Calculated properties

r2SCAN+rVV10 predicts that CoTeI in Pmmn (at 2 GPa) has a longest distance from Co to its first shell of neighbours of 2.571 Å and a change in volume of -6.468 %.

DFT (r2SCAN) predicts that cobalt digermanide in Cmce has a longest distance from Co to its first shell of neighbours of 2.524 Å.

DFT (r2SCAN) predicts that La2CoRh2Ni in C2/m (+0.8% uniaxial strain along [010]) has a longest distance from Co to its first shell of neighbours of 2.639 Å and a mean transverse strain of -0.294 %.

DFT (r2SCAN) gives CoBiS in Pmn21 (+1.5% biaxial strain in the (010) plane) a longest distance from Co to its first shell of neighbours of 2.588 Å and a strain normal to the (010) plane of -1.165 %.

DFT (r2SCAN) predicts that LaYCo in Immm (at 6 GPa) has a longest distance from Co to its first shell of neighbours of 2.782 Å and a change in volume of -10.88 %.